{"formula": "Ag5VS4Br2", "sg": "Amm2", "xc": "r2SCAN meta-GGA", "crystallographic density D_x [g/cm^3]": 5.37, "energy above the convex hull of competing phases [meV atom⁻¹]": -2, "atomization energy per atom [eV/atom]": 3.26}
{"formula": "Sr₂BiScO₆", "sg": "P2₁/c, no. 14", "xc": "DFT (PBE)", "crystallographic density D_x [g/cm^3]": 6.14, "energy above the convex hull of competing phases [meV atom⁻¹]": -48, "atomization energy per atom [eV/atom]": 5.28}
{"formula": "AgCr₂S₄", "sg": "R3m, no. 160", "xc": "r2SCAN+rVV10", "crystallographic density D_x [g/cm^3]": 4.55, "energy above the convex hull of competing phases [meV atom⁻¹]": 61, "atomization energy per atom [eV/atom]": 4.02, "DOS(E_F) [per eV per atom]": 0.43}
{"formula": "sodium orthoborate (Na₃BO₃)", "sg": "P2₁/m, no. 11", "xc": "r2SCAN meta-GGA", "crystallographic density D_x [g/cm^3]": 2.37, "energy above the convex hull of competing phases [meV atom⁻¹]": 45, "atomization energy per atom [eV/atom]": 4.66}
{"formula": "Au₂MnSn", "sg": "Fm3̄m, no. 225", "xc": "DFT (PBE)", "crystallographic density D_x [g/cm^3]": 12.41, "energy above the convex hull of competing phases [meV atom⁻¹]": 117, "atomization energy per atom [eV/atom]": 3.30, "DOS(E_F) [per eV per atom]": 0.30}
{"formula": "CrOsBr₈", "sg": "P2, no. 3", "xc": "r2SCAN+rVV10", "crystallographic density D_x [g/cm^3]": 5.31, "energy above the convex hull of competing phases [meV atom⁻¹]": 46, "atomization energy per atom [eV/atom]": 2.93}
{"formula": "Cs₄NiO₂Br₃", "sg": "P2₁/m, no. 11", "xc": "r2SCAN+U", "crystallographic density D_x [g/cm^3]": 3.87, "energy above the convex hull of competing phases [meV atom⁻¹]": 36}
{"formula": "Ca2Be2ZrN4", "sg": "R-3m", "xc": "r2SCAN meta-GGA", "crystallographic density D_x [g/cm^3]": 4.08, "energy above the convex hull of competing phases [meV atom⁻¹]": 83, "atomization energy per atom [eV/atom]": 5.48}